Within GGA-PBE, the point defect In_Zn (site 3 of 3) in 6H-zinc sulfide (P63mc, #186) (1 out of 18) is found to have a calculated maximum bandgap in the neighbourhood of the Fermi energy of 1.642 eV and a calculated highest occupied to lowest unoccupied eigenvalue gap of 0.000 eV. In the lab, undoped ZnS (6H, P63mc) shows a band gap of 3.84 eV.
Within GGA-PBEsol, the point defect Na_Sr in strontiofluorite (strontium fluoride) (1 out of 8) is found to have a substitution energy of 7.2 eV.
The neutral point defect Ge_C in trigonal SnSi2CGe2 (P3m1, #156) (calculated in a cell of 24 atoms) was studied in GGA-PBEsol (remark: doubtful: the result may have an error that comes from the set-up or the analysis), where its average outward relaxation of the first-neighbor shell around the defect equals 0.447 Å.
The (110) facet of tetragonal niobium nitride (I41md, #109) (slab thickness = 7.1 Å) was studied in BLYP, where its ionization potential (IP) equals 2.2 eV.
Within HSEsol, the neutral point defect V_Sn (next to 1 S and 5 Se) in triclinic Zr2Sn2S3Se5 (P1, #1) (calculated in a cell of 24 atoms) (remark: doubtful: the step to a band edge, which was taken from another method's bands, may not hold here) is found to have a calculated highest occupied to lowest unoccupied eigenvalue gap of 0.000 eV.
Within PBE+D3(BJ), the (10-10) facet of hexagonal cadmium selenide (slab thickness = 18.6 Å) (remark: doubtful: it includes the strain energy of another functional's geometry) is found to have a surface energy of 0.5 J/m².
triclinic Cs4HfZrI7Br5 (P1, #1) was studied in PET-OMat-S+D3(BJ) (machine-learned potential), where its maximum zone-centre vibrational frequency of the computational cell equals 230.5 cm-1 and its enthalpy of mixing ΔH_mix from the R-3m end members Cs4HfZrI12 and Cs4HfZrBr12 equals 5.908 meV atom⁻¹.
Within DFT-LDA, the (001) facet of monoclinic zirconia (P21/c, #14) (slab thickness = 7.8 Å) is found to have a surface energy of 1.8 J/m². As measured, ZrO2 (monoclinic, P21/c) has a mean surface energy of 2.9 J/m² (surface enthalpy, hydrated surface, averaged over facets, calorimetry on nanoparticles).
The neutral point defect C_Si (site 3 of 3) in trigonal V2Si3C5 (P3m1, #156) (calculated in a cell of 40 atoms) was studied in optB86b-vdW, where its electronic DOS in a window of about ±0.4 eV centered on the Fermi energy equals 0.403 states/eV per atom, its degree of spin polarisation around E_F equals 5.13 % and its largest on-site spin moment equals 0.162 μ_B.
The (10-10) facet of hexagonal zirconium nitride (P63/mmc, #194) (slab thickness = 11.0 Å) was studied in GGA-PBE, where its electronic DOS in a window of about ±0.2 eV centered on the Fermi energy equals 0.367 states/eV per atom.
The (010) facet of monoclinic Ag2CuSn (P21/m, #11) (slab thickness = 4.6 Å) was studied in GGA-PBEsol, where its electronic DOS in a window of about ±0.2 eV centered on the Fermi energy equals 0.515 states/eV per atom.
The (111) facet of 3C-silver (slab thickness = 7.2 Å) was studied in DFT-LDA, where its surface energy equals 1.4 J/m². In experiments on Ag (Fm-3m), the mean surface energy is 1.14 J/m² (crystal-vapour).
Within r²SCAN, the (001) facet of orthorhombic bismuth phosphate (Cmcm, #63) (slab thickness = 10.8 Å) is found to have an electron affinity of 3.1 eV.
The (101) facet of ThCr2Si2-type SrCo2P2 (slab thickness = 10.6 Å) was studied in GGA-PBEsol, where its electronic DOS in a window of about ±0.2 eV centered on the Fermi energy equals 0.636 states/eV per atom.
Within DFT-LDA, the (110) surface of Heusler Ru2TiSn (Fm-3m) (6.6 Å film) (remark: doubtful: it includes the strain energy of another functional's geometry) is found to have a surface energy of 2.5 J/m².
Within GGA-PBEsol, orthorhombic Sn9Si7 (Cmm2, #35) is found to have a formation energy from the elements of 0.1 eV atom⁻¹.
The (100) facet of tetragonal gallium phosphate (I-4, #82) (slab thickness = 4.9 Å) was studied in PW91, where its ionization potential (IP) equals 8.3 eV.
The (010) facet of monoclinic Ge5S2Te3 (Cm, #8) (slab thickness = 8.0 Å) was studied in GGA-PBE (remark: doubtful), where its calculated smallest direct gap equals 0.831 eV.
Within PET-MAD-S 1.6 (machine-learned potential), orthorhombic W3GeSi5 (Imm2, #44) is found to have a bulk elastic modulus of 197 GPa.
The (11-20) facet of hexagonal MoRu (P-6m2, #187) (slab thickness = 9.6 Å) was studied in BLYP (remark: doubtful: it includes the strain energy of another functional's geometry), where its surface energy equals 1.8 J/m².
The point defect Al_Si in β-silicon nitride (P63/m, #176) (1 out of 12) was studied in r2SCAN+rVV10 (remark: doubtful: the moment doesn't fit the electron count, so bands are partly filled on this k-mesh), where its cell spin magnetic moment equals 0.777 μ_B and its largest on-site spin moment equals 0.157 μ_B.
Within GGA-PBEsol, the (0001) surface of ilmenite-type ZnSnO3 (R-3) (14.0 Å film) is found to have an electron affinity of 5.1 eV.
orthorhombic WMoTe4 (Pmn21, #31) was studied in PBE+D3(BJ), where its formation energy from the elements equals -0.2 eV atom⁻¹.
Within GGA-PBE, a neutral O interstitial in MoSi2-type FeAl2 (I4/mmm) (27-atom cell, from the pure elements) (remark: doubtful: it includes the strain energy of another functional's geometry) is found to have a defect formation enthalpy ΔH_f of -0.6 eV.
Within r2SCAN+D3(BJ), the neutral point defect Sn_Se (next to 3 Pt) in trigonal SnPtS2Se2 (P3m1, #156) (calculated in a cell of 24 atoms) is found to have an average outward relaxation of the first-neighbor shell around the defect of -0.024 Å and a largest atomic shift in the host crystal of 0.170 Å.
orthorhombic Pb2Si2GeC3 (Fmm2, #42) was studied in GGA-PBEsol (remark: doubtful: the cell and its end members may not have kept one structure), where its enthalpy of mixing ΔH_mix from the P-4m2 end members PbSiGe2 and PbSiC2 equals 145.8 meV atom⁻¹.
F substituting for O in ilmenite-type LiAsO3 (R-3) (1 in 24) was studied in GGA-PBEsol, where its cell spin magnetic moment equals 1 μ_B and its largest on-site spin moment equals 0.264 μ_B.
The (010) facet of orthorhombic FeNiB2 (Pmn21, #31) (slab thickness = 15.3 Å) was studied in GGA-PBEsol (remark: doubtful), where its surface energy equals 2.8 J/m².
beta-zinc diphosphide (P21/c, #14) was studied in GGA-PBE, where its shortest nearest-neighbor distance equals 2.197 Å.
A sheet of YSbI6 (R3) (1 layer) was studied in r2SCAN+D3(BJ), where its nearest-neighbor distance averaged over all atoms equals 3.030 Å, its distance between the outermost atomic planes equals 3.508 Å and its lattice parameter a equals 7.539 Å.
Within rev-vdW-DF2, the neutral point defect V_Te (site 1 of 4) in monoclinic SnGe4STe4 (Cm, #8) (calculated in a cell of 30 atoms) is found to have a calculated highest occupied to lowest unoccupied eigenvalue gap of 0.025 eV.
The (110) facet of delta′-dititanium nitride (I41/amd, #141) (slab thickness = 5.8 Å) was studied in GGA-PBE (remark: doubtful: it includes the strain energy of another functional's geometry), where its surface energy equals 2.7 J/m².